Relaxed structures from a DFT study of interstitial O near the interface of orthorhombic Hf0.5Zr0.5O2(100) on amorphous SiO2

They can include metastable forms and reference structures, such as a clean host or a free molecule. Learned potentials proposed many of the starting structures, and made any amorphous part.

A periodic cell (Hf25O175Si37Zr25, charge -1, net moment 1 μB), relaxed in r2SCAN:
262
Lattice="11.3069 0 0 0.0483 11.343 0 0 0 25.8547" pbc="T T T"
O 9.677 8.005 0.01
O 11.183 10.277 0.03
O 6.728 1.068 0.133
O 2.866 6.011 0.193
O 4.929 7.651 0.231
O 7.25 8.841 0.242
O 9.303 1.878 0.253
O 0.325 6.785 0.33
O 4.883 4.13 0.382
O 2.442 10.928 0.369
Zr 9.101 4.127 0.935
Hf 1.079 4.974 0.943
Zr 2.416 1.853 0.951
Hf 3.551 9.316 1.082
Zr 11.292 8.619 1.196
Hf 5.908 2.786 1.342
Zr 4.645 5.838 1.311
Zr 6.834 10.702 1.265
Hf 10.459 0.623 1.431
Hf 8.226 7.413 1.405
O 8.797 10.745 1.723
O 4.253 1.603 1.756
O 10.905 3.684 1.806
O 6.595 6.212 1.851
O 1.856 8.454 1.882
O 0.939 1.101 2.445
O 7.685 3.33 2.408
O 2.022 3.432 2.416
O 5.32 10.092 2.395
O 8.895 5.622 2.573
O 9.912 7.937 2.564
O 6.484 1.033 2.724
O 3.215 5.602 2.684
O 4.154 7.933 2.665
O 11.033 10.251 2.683
O 0.7 6.123 2.931
O 5.287 4.045 2.979
O 7.484 8.69 2.957
O 3.013 10.73 3.005
O 9.78 1.63 3.092
Zr 4.603 0.522 3.618
Zr 0.26 2.869 3.614
Zr 2.42 7.341 3.636
Zr 7.062 5.133 3.653
Zr 9.273 9.708 3.734
Hf 7.946 1.829 4.014
Hf 3.429 4.095 4.027
Hf 10.307 6.313 4.02
Hf 5.651 8.603 3.967
Hf 1.261 10.896 3.979
O 3.491 2.004 4.427
O 10.323 4.251 4.495
O 5.821 6.544 4.457
O 1.24 8.809 4.495
O 8.092 11.117 4.51
O 0.505 1.297 5.006
O 7.292 3.573 5.046
O 5.064 10.352 5.021
O 2.75 5.833 5.136
O 9.569 8.11 5.064
O 1.674 3.576 5.212
O 8.473 5.847 5.221
O 6.179 1.311 5.31
O 3.945 8.097 5.264
O 10.721 10.397 5.274
O 9.164 2.033 5.743
O 4.686 4.271 5.701
O 0.186 6.54 5.711
O 6.964 8.823 5.667
O 2.482 11.099 5.694
Zr 2.302 1.822 6.285
Zr 9.106 4.104 6.308
Zr 4.575 6.368 6.3
Zr 0.07 8.652 6.294
Zr 6.854 10.906 6.293
Hf 10.359 0.65 6.614
Hf 8.129 7.45 6.617
Hf 3.647 9.701 6.62
Hf 5.861 2.897 6.657
Hf 1.368 5.156 6.667
O 10.952 3.994 7.143
O 6.434 6.252 7.104
O 1.924 8.58 7.128
O 4.142 1.752 7.157
O 8.682 10.84 7.159
O 0.821 1.152 7.563
O 5.405 10.249 7.65
O 7.63 3.448 7.708
O 3.15 5.681 7.705
O 9.902 7.972 7.66
O 6.527 1.179 7.946
O 2.007 3.413 7.907
O 8.778 5.714 7.858
O 4.271 8.001 7.866
O 11.031 10.248 7.85
O 0.75 6.277 8.343
O 7.518 8.584 8.33
O 9.768 1.758 8.408
O 5.248 3.978 8.399
O 3.058 10.847 8.36
Zr 6.939 5.238 8.933
Zr 2.498 7.466 8.91
Zr 9.228 9.781 8.925
Zr 4.746 0.675 8.961
Zr 0.189 2.914 8.951
Hf 10.217 6.449 9.219
Hf 1.223 10.86 9.176
Hf 7.931 1.928 9.334
Hf 3.424 4.089 9.348
Hf 5.698 8.721 9.295
O 5.69 6.631 9.68
O 1.173 8.789 9.652
O 10.287 4.377 9.81
O 8.191 11.264 9.925
O 0.748 1.287 10.05
O 3.583 2.029 9.976
O 5.138 10.486 10.247
O 2.731 5.871 10.267
O 9.6 8.199 10.263
O 7.316 3.704 10.4
O 8.414 5.998 10.435
O 10.703 10.478 10.436
O 6.178 1.481 10.603
O 1.626 3.598 10.566
O 3.883 8.253 10.551
O 4.674 4.359 11.032
O 0.027 6.574 11.026
O 6.978 8.927 10.954
O 9.203 2.185 11.072
O 2.247 10.852 11.103
Zr 2.21 1.621 11.533
Zr 9.035 4.284 11.52
Zr 4.436 6.466 11.471
Zr 0.144 8.714 11.476
Zr 6.715 10.96 11.654
Hf 9.948 0.428 11.874
Hf 1.228 5.244 11.884
Hf 8.234 7.585 11.872
Hf 5.86 3.057 12.087
O 6.378 6.418 12.171
O 1.842 8.302 12.313
O 10.901 4.001 12.432
Hf 3.338 9.618 12.368
O 0.432 1.365 12.55
O 8.422 10.907 12.586
O 3.482 0.804 12.948
O 3.007 5.816 12.853
O 9.919 8.161 12.918
O 8.77 5.801 13.025
O 6.097 1.262 13.106
O 5.238 10.345 13.139
O 10.986 10.322 13.055
O 1.827 3.238 13.173
O 7.338 3.865 13.22
O 4.606 7.775 13.215
O 9.618 2.123 13.38
Si 11.284 2.707 13.362
O 4.426 3.309 13.503
Si 6.095 7.269 13.593
O 7.31 8.285 13.577
Si 4.84 0.477 13.79
O 0.783 5.88 13.786
Si 10.355 9.229 14.079
Si 7.765 5.164 14.158
Si 3.035 3.428 14.308
Si 2.265 6.084 14.345
O 2.714 9.84 14.262
O 6.455 6.046 14.643
O 0.319 8.662 14.888
O 0.078 2.682 14.957
O 2.84 4.8 15.15
O 2.556 7.383 15.243
Si 1.894 8.869 15.237
O 9.22 9.559 15.184
O 4.811 0.676 15.412
O 2.84 2.277 15.445
O 8.646 4.96 15.502
O 0.392 0.23 16.045
Si 11.171 1.741 16.234
Si 4.098 1.828 16.339
O 9.576 1.623 16.536
O 5.037 3.16 16.529
O 9.539 7.301 16.48
Si 9.402 5.711 16.733
Si 9.233 8.889 16.668
O 1.801 9.465 16.767
O 10.783 4.916 17.044
Si 0.571 10.424 17.198
O 7.491 3.03 17.283
O 0.581 2.556 17.441
O 7.801 9.094 17.456
O 10.465 9.625 17.452
Si 6.041 3.554 17.732
Si 8.71 2.129 17.798
O 3.676 1.386 17.855
O 8.646 5.539 18.14
Si 11.063 3.752 18.154
O 6.11 5.126 18.154
O 8.101 0.859 18.586
O 0.891 11.252 18.556
O 9.701 3.039 18.716
Si 7.077 8.88 18.916
O 5.575 2.715 19.036
Si 7.342 5.777 19.024
O 5.459 9.027 19.184
Si 4.251 1.831 19.32
O 7.308 7.348 19.336
O 0.597 4.325 19.38
O 1.238 6.896 19.711
Si 8.427 0.055 19.945
O 7.774 9.945 19.92
Si 0.292 10.927 20.016
O 4.697 0.515 20.124
O 10.047 11.247 20.109
O 0.497 9.35 20.182
O 3.295 2.653 20.363
O 7.475 5.031 20.444
Si 1.129 5.428 20.393
O 3.062 8.726 20.383
Si 1.537 8.22 20.601
Si 4.668 8.775 20.6
O 2.609 5.084 20.91
O 0.96 0.451 21.155
O 7.931 0.934 21.186
O 5.065 4.372 21.176
Si 3.559 3.897 21.406
O 5.153 7.425 21.356
Si 4.672 0.147 21.705
Si 6.559 4.609 21.703
O 0.174 5.512 21.701
O 5.041 9.918 21.692
O 1.138 7.902 22.142
O 7.169 3.248 22.296
O 3.248 0.419 22.356
Si 7.217 1.65 22.413
O 5.737 1.021 22.547
Si 1.68 0.66 22.568
O 6.475 5.763 22.839
Si 0.466 6.605 22.867
Si 5.437 7.011 22.902
O 3.378 3.659 23.005
O 1.387 2.143 23.148
O 4.067 6.662 23.667
O 10.405 6.8 23.693
O 6.146 8.213 23.746
O 1.224 10.924 23.675
O 8.09 1.376 23.756
O 1.605 6.168 23.908
Si 2.508 2.856 24.124
Si 2.815 6.939 24.694
O 3.307 1.736 24.951
O 2.642 8.473 25.167
Si 7.926 1.9 25.257
Si 10.181 6.459 25.28
Si 5.862 8.677 25.255
Si 1.135 11.107 25.264
O 1.872 3.596 25.472
O 10.675 4.807 25.508
O 7.439 3.406 25.609
O 5.193 10.105 25.626
O 0.589 1.236 25.773
O 8.632 5.913 25.812

A periodic cell (Hf25O175Si37Zr25, charge +2), relaxed in r2SCAN:
262
Lattice="11.3069 0 0 0.0483 11.343 0 0 0 25.8547" pbc="T T T"
O 11.184 10.271 0.036
O 6.723 1.066 0.146
O 2.859 5.998 0.127
O 4.925 7.66 0.233
O 7.253 8.835 0.248
O 9.296 1.88 0.282
O 0.335 6.772 0.312
O 2.452 10.932 0.346
O 4.865 4.127 0.393
Zr 9.098 4.109 0.94
Zr 2.401 1.841 0.967
Hf 1.077 4.97 0.965
Hf 3.576 9.341 1.111
Zr 11.297 8.604 1.183
Hf 5.902 2.773 1.341
Zr 4.642 5.852 1.288
Zr 6.833 10.697 1.255
Hf 10.455 0.606 1.427
Hf 8.223 7.393 1.39
O 8.794 10.731 1.731
O 4.241 1.588 1.771
O 10.908 3.676 1.823
O 6.591 6.189 1.846
O 1.869 8.442 1.864
O 7.678 3.313 2.423
O 2.015 3.402 2.436
O 5.317 10.08 2.397
O 0.931 1.08 2.464
O 9.908 7.92 2.547
O 3.181 5.579 2.633
O 8.889 5.601 2.574
O 6.478 1.02 2.73
O 4.16 7.908 2.666
O 11.034 10.227 2.683
O 0.69 6.119 2.926
O 5.278 4.028 2.992
O 7.483 8.66 2.965
O 3.006 10.701 3
O 9.781 1.608 3.109
Zr 4.603 0.511 3.618
Zr 0.246 2.844 3.619
Zr 7.056 5.108 3.64
Zr 2.418 7.32 3.62
Zr 9.265 9.689 3.715
Hf 7.944 1.805 4.011
Hf 3.421 4.073 4.002
Hf 10.294 6.298 4.007
Hf 5.653 8.581 3.961
Hf 1.251 10.875 3.979
O 3.471 1.978 4.439
O 10.32 4.231 4.512
O 5.816 6.521 4.461
O 1.237 8.787 4.487
O 8.079 11.091 4.518
O 5.056 10.329 5.023
O 0.499 1.277 5.05
O 7.292 3.549 5.059
O 2.75 5.805 5.113
O 9.565 8.086 5.052
O 1.666 3.553 5.223
O 8.463 5.824 5.213
O 6.162 1.291 5.309
O 3.937 8.071 5.26
O 10.709 10.379 5.275
O 4.676 4.242 5.704
O 0.175 6.513 5.713
O 6.954 8.802 5.678
O 2.467 11.075 5.709
O 9.157 1.999 5.765
Zr 2.289 1.802 6.276
Zr 9.105 4.076 6.292
Zr 4.577 6.332 6.274
Zr 0.065 8.624 6.272
Zr 6.847 10.886 6.276
Hf 10.364 0.623 6.623
Hf 5.868 2.879 6.641
Hf 1.361 5.132 6.649
Hf 8.12 7.416 6.585
Hf 3.639 9.665 6.599
O 6.431 6.213 7.106
O 1.922 8.536 7.119
O 4.136 1.727 7.15
O 10.946 3.958 7.171
O 8.674 10.821 7.177
O 0.828 1.131 7.649
O 9.882 7.955 7.647
O 7.63 3.419 7.726
O 3.144 5.651 7.696
O 5.391 10.227 7.655
O 8.781 5.678 7.839
O 11.038 10.216 7.843
O 6.529 1.152 7.944
O 1.991 3.395 7.922
O 4.275 7.97 7.861
O 0.748 6.259 8.345
O 7.504 8.546 8.335
O 9.759 1.722 8.448
O 5.244 3.941 8.411
O 3.043 10.802 8.369
Zr 4.719 0.66 8.893
Zr 6.949 5.2 8.911
Zr 2.496 7.437 8.881
Zr 9.201 9.741 8.895
Zr 0.182 2.898 8.953
Hf 10.204 6.413 9.176
Hf 1.207 10.841 9.167
Hf 7.924 1.911 9.341
Hf 3.421 4.064 9.323
Hf 5.691 8.677 9.266
O 5.703 6.603 9.678
O 1.208 8.794 9.653
O 10.298 4.34 9.82
O 3.487 1.969 9.902
O 8.146 11.235 9.975
O 0.547 1.219 10.22
O 9.59 8.149 10.232
O 5.105 10.46 10.247
O 2.731 5.836 10.263
O 7.32 3.674 10.431
O 8.411 5.96 10.409
O 10.676 10.393 10.384
O 3.891 8.201 10.543
O 6.101 1.47 10.575
O 1.614 3.557 10.617
O 4.653 4.283 11.048
O 11.303 6.544 11.017
O 7.003 8.971 10.958
O 9.178 2.157 11.147
O 2.277 10.882 11.152
Zr 0.113 8.658 11.439
Zr 2.272 1.606 11.522
Zr 9.059 4.276 11.521
Zr 4.466 6.406 11.453
Zr 6.59 10.98 11.538
Hf 10.31 0.567 11.685
Hf 8.239 7.55 11.828
Hf 1.26 5.291 11.866
Hf 5.921 3.072 12.13
O 6.397 6.397 12.161
O 1.811 8.228 12.284
Hf 3.341 9.49 12.318
O 10.913 3.969 12.505
O 8.542 11.128 12.631
O 0.475 1.51 12.732
O 3.028 5.854 12.849
O 3.596 1.125 12.934
O 9.881 8.208 12.883
O 8.806 5.825 12.996
O 10.965 10.341 12.957
O 6.183 1.241 13.091
O 5.152 10.418 13.063
O 7.482 3.833 13.233
O 4.634 7.783 13.179
O 1.984 3.378 13.276
O 8.904 0.777 13.413
Si 0.387 2.945 13.473
O 7.306 8.326 13.523
O 4.632 3.495 13.626
Si 6.119 7.27 13.578
Si 4.863 0.54 13.783
O 0.821 5.862 13.793
Si 10.356 9.271 14.042
Si 7.842 5.177 14.167
O 2.693 9.906 14.157
Si 2.298 6.158 14.348
Si 3.243 3.572 14.418
O 6.521 6.063 14.622
O 0.33 8.716 14.817
O 11.101 2.758 14.905
O 9.209 9.614 15.123
O 2.947 4.943 15.205
O 2.569 7.489 15.191
Si 1.893 8.965 15.193
O 4.815 0.703 15.397
O 2.909 2.377 15.459
O 8.723 4.997 15.496
O 0.377 0.315 15.959
Si 11.095 1.794 16.208
Si 4.135 1.848 16.377
O 9.537 7.37 16.44
O 5.081 3.171 16.547
O 9.535 1.617 16.578
Si 9.22 8.956 16.636
Si 9.435 5.783 16.743
O 1.8 9.586 16.698
O 10.83 5.022 17.06
Si 0.556 10.527 17.144
O 0.586 2.638 17.329
O 7.517 3.089 17.334
O 7.796 9.156 17.423
O 10.462 9.709 17.375
Si 6.058 3.591 17.773
O 3.69 1.399 17.871
Si 8.725 2.181 17.856
Si 11.115 3.817 18.127
O 8.649 5.59 18.123
O 6.109 5.166 18.168
O 0.803 0.024 18.495
O 8.123 0.925 18.657
O 9.763 3.101 18.707
Si 7.09 8.928 18.9
Si 7.351 5.823 19.021
O 5.574 2.74 19.059
O 5.477 9.084 19.18
Si 4.255 1.853 19.349
O 0.71 4.33 19.332
O 7.322 7.395 19.308
O 1.297 6.916 19.67
O 7.817 9.963 19.905
Si 8.466 0.07 19.979
O 0.568 9.384 20.042
Si 0.328 10.962 19.972
O 10.088 11.265 20.142
O 4.686 0.535 20.151
O 3.294 2.679 20.383
O 7.489 5.07 20.438
Si 1.184 5.452 20.355
O 3.096 8.75 20.416
Si 1.562 8.25 20.554
Si 4.704 8.812 20.602
O 2.649 5.131 20.928
O 1.045 0.435 21.122
O 7.965 0.911 21.239
O 5.095 4.364 21.212
O 5.205 7.451 21.336
Si 3.577 3.925 21.415
O 0.18 5.534 21.631
Si 4.7 0.167 21.732
Si 6.597 4.622 21.704
O 5.084 9.941 21.708
O 1.073 7.955 22.083
O 7.233 3.27 22.293
O 3.286 0.421 22.426
Si 7.244 1.672 22.425
Si 1.708 0.639 22.558
O 5.752 1.07 22.56
O 6.504 5.777 22.845
Si 0.444 6.631 22.794
Si 5.475 7.028 22.874
O 3.362 3.692 23.018
O 1.401 2.111 23.173
O 4.086 6.694 23.633
O 10.396 6.771 23.664
O 6.164 8.224 23.747
O 1.222 10.908 23.666
O 8.103 1.388 23.778
O 1.599 6.201 23.832
Si 2.506 2.868 24.114
Si 2.814 6.929 24.621
O 3.348 1.789 24.981
Si 10.187 6.437 25.244
O 2.627 8.444 25.181
Si 5.867 8.676 25.247
Si 1.129 11.1 25.248
Si 7.923 1.9 25.268
O 1.855 3.589 25.481
O 10.685 4.791 25.52
O 7.426 3.402 25.638
O 5.193 10.103 25.637
O 0.592 1.228 25.782
O 8.644 5.893 25.807
O 9.686 7.981 25.849

A periodic cell (Hf25O175Si37Zr25, charge +1, net moment 1 μB), relaxed in HSE06:
262
Lattice="11.3069 0 0 0.0483 11.343 0 0 0 25.8547" pbc="T T T"
O 9.686 7.977 0.018
O 11.201 10.249 0.057
O 6.741 1.057 0.172
O 2.878 5.996 0.159
O 4.954 7.642 0.234
O 9.309 1.877 0.285
O 0.339 6.77 0.325
O 7.265 8.84 0.26
O 4.897 4.127 0.411
O 2.451 10.917 0.383
Zr 9.112 4.115 0.944
Hf 1.091 4.959 0.935
Zr 2.414 1.825 0.95
Hf 3.555 9.281 1.047
Zr 11.288 8.584 1.201
Zr 4.642 5.835 1.292
Zr 6.827 10.684 1.276
Hf 10.458 0.592 1.436
Hf 5.913 2.773 1.359
Hf 8.223 7.39 1.399
O 4.239 1.61 1.792
O 10.905 3.708 1.846
O 8.785 10.738 1.756
O 6.584 6.199 1.875
O 1.853 8.456 1.893
O 7.684 3.322 2.433
O 2.011 3.402 2.439
O 5.315 10.091 2.409
O 0.921 1.087 2.47
O 8.882 5.604 2.588
O 9.899 7.924 2.563
O 6.477 1.018 2.742
O 3.206 5.585 2.66
O 4.15 7.916 2.658
O 11.022 10.223 2.696
O 0.703 6.149 2.944
O 5.29 4.035 3.007
O 7.481 8.684 2.965
O 3.007 10.745 3.05
O 9.789 1.623 3.109
Zr 4.588 0.51 3.61
Zr 0.25 2.843 3.606
Zr 7.051 5.112 3.641
Zr 2.412 7.324 3.606
Zr 9.257 9.689 3.717
Hf 7.947 1.806 4.012
Hf 3.421 4.072 4.007
Hf 10.298 6.295 4.009
Hf 5.642 8.589 3.955
Hf 1.247 10.876 3.984
O 3.492 1.985 4.47
O 10.34 4.237 4.529
O 5.83 6.533 4.479
O 1.251 8.792 4.514
O 8.099 11.1 4.535
O 5.059 10.34 5.028
O 0.504 1.282 5.051
O 7.301 3.554 5.061
O 2.75 5.812 5.12
O 9.569 8.089 5.055
O 1.671 3.55 5.226
O 8.467 5.82 5.218
O 6.183 1.291 5.324
O 3.947 8.073 5.261
O 10.708 10.374 5.281
O 4.685 4.263 5.706
O 0.172 6.528 5.723
O 6.964 8.822 5.67
O 2.459 11.091 5.728
O 9.167 2.017 5.764
Zr 2.288 1.801 6.268
Zr 9.107 4.077 6.282
Zr 4.575 6.335 6.264
Zr 0.065 8.625 6.265
Zr 6.847 10.886 6.269
Hf 10.362 0.625 6.616
Hf 5.868 2.883 6.637
Hf 1.359 5.136 6.643
Hf 8.117 7.421 6.577
Hf 3.634 9.67 6.594
O 6.422 6.235 7.116
O 1.913 8.554 7.133
O 4.126 1.754 7.166
O 10.937 3.977 7.184
O 8.666 10.842 7.188
O 0.822 1.143 7.645
O 9.877 7.965 7.644
O 5.386 10.239 7.645
O 7.628 3.431 7.72
O 3.14 5.662 7.69
O 8.771 5.686 7.835
O 11.027 10.223 7.841
O 6.514 1.164 7.946
O 1.979 3.404 7.922
O 4.261 7.98 7.863
O 0.752 6.276 8.341
O 7.507 8.568 8.322
O 9.765 1.74 8.442
O 5.25 3.964 8.407
O 3.045 10.823 8.366
Zr 4.711 0.664 8.881
Zr 0.176 2.899 8.938
Zr 6.946 5.208 8.896
Zr 2.486 7.441 8.868
Zr 9.195 9.746 8.883
Hf 10.201 6.417 9.167
Hf 1.204 10.842 9.156
Hf 7.925 1.909 9.33
Hf 3.421 4.067 9.31
Hf 5.692 8.685 9.253
O 5.714 6.615 9.677
O 1.216 8.802 9.656
O 10.313 4.347 9.828
O 3.499 1.976 9.914
O 8.162 11.243 9.972
O 0.545 1.222 10.209
O 2.737 5.841 10.249
O 9.59 8.156 10.223
O 5.121 10.474 10.225
O 7.326 3.683 10.417
O 8.416 5.958 10.397
O 10.68 10.395 10.374
O 3.893 8.203 10.538
O 6.113 1.474 10.563
O 1.618 3.556 10.61
O 7.009 8.992 10.939
O 4.66 4.303 11.033
O 11.312 6.559 11.002
O 9.172 2.169 11.146
O 2.284 10.897 11.138
Zr 4.469 6.414 11.432
Zr 0.1 8.664 11.423
Zr 2.259 1.605 11.504
Zr 9.06 4.274 11.501
Zr 6.592 10.989 11.512
Hf 10.29 0.565 11.672
Hf 1.256 5.29 11.846
Hf 8.228 7.556 11.817
Hf 5.922 3.081 12.1
O 6.392 6.395 12.146
O 1.79 8.253 12.276
Hf 3.332 9.488 12.303
O 10.904 3.975 12.507
O 8.516 11.202 12.631
O 0.458 1.521 12.708
O 3.022 5.862 12.82
O 3.565 1.128 12.928
O 9.881 8.208 12.868
O 10.95 10.345 12.942
O 8.8 5.822 12.974
O 5.141 10.434 13.028
O 6.16 1.252 13.063
O 7.48 3.837 13.215
O 4.634 7.776 13.158
O 1.974 3.377 13.269
O 8.892 0.758 13.478
Si 0.38 2.946 13.465
O 7.3 8.315 13.502
O 4.622 3.489 13.597
Si 6.118 7.267 13.559
Si 4.845 0.55 13.752
O 0.828 5.857 13.775
Si 10.357 9.269 14.024
Si 7.836 5.182 14.142
O 2.704 9.898 14.154
Si 2.302 6.159 14.32
Si 3.243 3.574 14.394
O 6.511 6.056 14.599
O 0.331 8.724 14.803
O 11.114 2.741 14.903
O 9.217 9.598 15.12
O 2.959 4.95 15.176
O 2.562 7.484 15.175
Si 1.893 8.963 15.177
O 4.811 0.71 15.369
O 2.917 2.393 15.453
O 8.713 5.013 15.478
O 0.38 0.321 15.987
Si 11.097 1.798 16.218
Si 4.143 1.851 16.355
O 5.094 3.166 16.53
O 9.54 7.365 16.452
O 9.538 1.622 16.587
Si 9.227 8.95 16.631
Si 9.422 5.78 16.735
O 1.799 9.579 16.684
O 10.811 5.015 17.062
Si 0.562 10.516 17.15
O 0.574 2.647 17.342
O 7.516 3.08 17.334
O 7.805 9.151 17.424
O 10.469 9.7 17.371
O 3.703 1.399 17.849
Si 6.057 3.588 17.761
Si 8.723 2.179 17.863
Si 11.098 3.822 18.138
O 8.633 5.582 18.11
O 6.104 5.161 18.158
O 0.865 11.335 18.512
O 8.124 0.931 18.675
O 9.752 3.102 18.714
Si 7.088 8.919 18.895
O 5.568 2.742 19.043
Si 7.342 5.817 19.015
O 5.475 9.057 19.181
Si 4.257 1.847 19.331
O 7.326 7.388 19.299
O 0.674 4.336 19.353
O 1.302 6.893 19.697
O 7.798 9.964 19.899
Si 8.466 0.06 19.986
Si 0.327 10.932 19.985
O 4.693 0.53 20.128
O 0.575 9.358 20.052
O 10.083 11.221 20.119
O 3.299 2.663 20.368
O 7.47 5.066 20.43
Si 1.177 5.435 20.387
O 3.098 8.722 20.417
Si 1.565 8.229 20.574
Si 4.703 8.793 20.607
O 2.64 5.088 20.937
O 1.006 0.407 21.151
O 5.088 4.341 21.225
O 7.995 0.89 21.262
Si 3.574 3.89 21.427
O 5.205 7.447 21.357
Si 4.691 0.163 21.709
Si 6.59 4.612 21.704
O 0.192 5.528 21.672
O 5.077 9.94 21.691
O 1.073 7.946 22.097
O 7.238 3.256 22.271
O 3.273 0.416 22.383
Si 7.246 1.661 22.427
O 5.754 1.06 22.529
Si 1.7 0.627 22.574
O 6.505 5.766 22.839
Si 0.457 6.63 22.833
Si 5.475 7.016 22.895
O 3.362 3.639 23.021
O 1.387 2.1 23.169
O 4.101 6.676 23.661
O 10.408 6.771 23.693
O 1.243 10.897 23.69
O 8.083 1.388 23.791
O 6.18 8.212 23.755
O 1.618 6.22 23.864
Si 2.501 2.83 24.131
Si 2.837 6.936 24.665
O 3.304 1.729 24.982
O 2.675 8.461 25.174
Si 7.931 1.894 25.288
Si 10.193 6.437 25.277
Si 5.887 8.669 25.255
Si 1.143 11.084 25.272
O 1.863 3.566 25.489
O 10.68 4.79 25.531
O 5.215 10.091 25.646
O 7.443 3.394 25.655
O 0.59 1.204 25.798
O 8.646 5.89 25.831
